Computed values

[DD-PBE0 on HSE06 geometries] wurtzite ZnO (space group P63mc), Li on Zn's site next to a vacancy of O, charge 0, spin 1/2, about Cs symmetry, nucleus: Zn with 3 O at 1.93 to 1.94 Å, 3.27 Å from the atom with the most spin (remark: this charge is never the stable one; the isotropic part lacks core polarization): isotropic hyperfine coupling constant of ⁶⁷Zn = 88.0 MHz, ⁶⁷Zn dipolar hyperfine coupling T (A∥ = a_iso + 2T) = 6.29 MHz
[PBEsol on HSE06 geometries] AlN, Zn_{Al}-Hf_{Al}, charge +1, spin 1/2, about Cs symmetry, nucleus: Zn with 4 N at 1.96 to 2.19 Å, part of the defect, 2.19 Å from the atom with the most spin (remark: the isotropic part lacks core polarization): isotropic hyperfine coupling constant of ⁶⁷Zn = -20.0 MHz, ⁶⁷Zn dipolar hyperfine coupling T (A∥ = a_iso + 2T) = 8.26 MHz
[r2SCAN on HSE06 geometries] IGZO (InGaZnO₄) (space group P2/m), Tc dopant on a Ga site, Ga and Zn ordered in rows, charge +1, spin 3/2, about Cs symmetry, nucleus: Zn with 4 O at 1.96 to 2.02 Å, 3.41 Å from the atom with the most spin, mean of 2 alike (remark: the isotropic part lacks core polarization): isotropic hyperfine coupling constant of ⁶⁷Zn = 5.69 MHz, ⁶⁷Zn dipolar hyperfine coupling T (A∥ = a_iso + 2T) = 0.34 MHz